First-principles data

NiPd<sub>2</sub>F<sub>6</sub> (P4<sub>2</sub>/mnm, tetragonal); r²SCAN+U; density: 5.45 g/cc; decomposition energy (negative if stable): 16 meV/atom
TaNb<sub>3</sub>V<sub>2</sub>Se<sub>16</sub>S<sub>2</sub> (Pm, monoclinic); r²SCAN+rVV10; density: 6.21 g/cc; cohesion energy: 4.41 eV atom⁻¹; N(E<sub>F</sub>): 0.145 per eV per atom
MoMnGe (Pnma); DFT-r2SCAN; density: 8.48 g/cc; decomposition energy (negative if stable): 44 meV/atom; cohesion energy: 4.37 eV atom⁻¹; N(E<sub>F</sub>): 0.40 per eV per atom
Cr<sub>2</sub>CoGa (P4<sub>2</sub>/mmc, tetragonal); DFT-r2SCAN; density: 7.43 g/cc; decomposition energy (negative if stable): 92 meV/atom; cohesion energy: 3.64 eV atom⁻¹; N(E<sub>F</sub>): 0.52 per eV per atom
Mn3RuGaSb5 (P3m1); r²SCAN+rVV10; density: 7.09 g/cc; decomposition energy (negative if stable): 54 meV/atom; cohesion energy: 3.62 eV atom⁻¹; N(E<sub>F</sub>): 0.33 per eV per atom
WPN<sub>3</sub> (P-6m2, hexagonal); r²SCAN+rVV10; density: 9.45 g/cc; decomposition energy (negative if stable): 135 meV/atom; cohesion energy: 5.70 eV atom⁻¹
FeNi2Ge2As (Pnma); DFT-r2SCAN; density: 7.98 g/cc; cohesion energy: 4.28 eV atom⁻¹; N(E<sub>F</sub>): 0.386 per eV per atom
Ni7O8 (C2/m); r²SCAN+U; density: 6.29 g/cc